First-principles data

Task: estimate the MACE-MPA-0 (machine-learned potential) result for In$_{3}$Ga$_{3}$P$_{4}$As$_{2}$ (C222) (superlattice with a 1 + 1 repeat).
Answer: shear modulus (Hill average) 31.15 GPa, Young's modulus (Hill average) 80.96 GPa, Poisson's ratio (Hill average) 0.299, Vickers hardness (empirical estimate) 4.704 GPa, longitudinal speed of sound in a polycrystal 4.843 km/s and transverse speed of sound in a polycrystal 2.591 km/s

Q: What does SevenNet-l3i5+D3(BJ) (machine-learned potential) give for Ca$_{6}$SnGeO$_{2}$ (P4/mmm) (superlattice with a 1 + 1 repeat)?
A: The shear modulus (Hill average) is 38.26 GPa, the Young's modulus (Hill average) is 97.10 GPa, the Poisson's ratio (Hill average) is 0.269, the longitudinal speed of sound in a polycrystal is 5.782 km/s, the transverse speed of sound in a polycrystal is 3.250 km/s and the elastic Debye temperature is 388.6 K.

Task: estimate the PET-OMat-S (machine-learned potential) result for Hf$_{2}$Zr$_{2}$RuRh$_{3}$ (Amm2) (superlattice with a 1 + 1 repeat).
Answer: shear modulus (Hill average) 58.13 GPa, Young's modulus (Hill average) 156.7 GPa, highest zone-centre vibration of the computed cell 211.9 cm⁻¹, Poisson's ratio (Hill average) 0.348, longitudinal speed of sound in a polycrystal 4.764 km/s and transverse speed of sound in a polycrystal 2.299 km/s

Q: What does MACE-MPA-0 (machine-learned potential) give for ScTlCu$_{2}$O$_{4}$ (P$\bar{3}$m1) (superlattice with a 1 + 1 repeat)?
A: The shear modulus (Hill average) is 27.75 GPa, the Young's modulus (Hill average) is 77.03 GPa, the highest zone-centre vibration of the computed cell is 672.8 cm⁻¹ and the Poisson's ratio (Hill average) is 0.388.

Q: What does PET-OMat-S (machine-learned potential) give for CeGdNiZn$_{3}$ (Pmm2) (superlattice with a 1 + 1 repeat)?
A: The shear modulus (Hill average) is 25.08 GPa, the Young's modulus (Hill average) is 66.05 GPa, the highest zone-centre vibration of the computed cell is 205.5 cm⁻¹, the Poisson's ratio (Hill average) is 0.317, the longitudinal speed of sound in a polycrystal is 3.503 km/s and the transverse speed of sound in a polycrystal is 1.814 km/s.

Task: estimate the SevenNet-0 (machine-learned potential) result for CrMnP$_{2}$ (Pmn2$_{1}$).
Answer: shear modulus (Hill average) 56.45 GPa, Young's modulus (Hill average) 149.0 GPa, highest zone-centre vibration of the computed cell 407.6 cm⁻¹, Poisson's ratio (Hill average) 0.319, longitudinal speed of sound in a polycrystal 6.036 km/s and transverse speed of sound in a polycrystal 3.110 km/s

Q: What does PET-OMat-S (machine-learned potential) give for HfZrFe$_{7}$ (Cm) (superlattice with a 1 + 1 repeat)?
A: The shear modulus (Hill average) is 49.29 GPa, the Young's modulus (Hill average) is 133.3 GPa, the highest zone-centre vibration of the computed cell is 356.4 cm⁻¹, the Poisson's ratio (Hill average) is 0.352, the longitudinal speed of sound in a polycrystal is 4.883 km/s and the transverse speed of sound in a polycrystal is 2.332 km/s.

Task: estimate the PET-OMat-S (machine-learned potential) result for MoWAl10 (P321) (2 + 2 superlattice).
Answer: shear modulus (Hill average) 100.9 GPa, Young's modulus (Hill average) 244.9 GPa, Poisson's ratio (Hill average) 0.214, longitudinal speed of sound in a polycrystal 7.487 km/s, transverse speed of sound in a polycrystal 4.517 km/s and elastic Debye temperature 597.9 K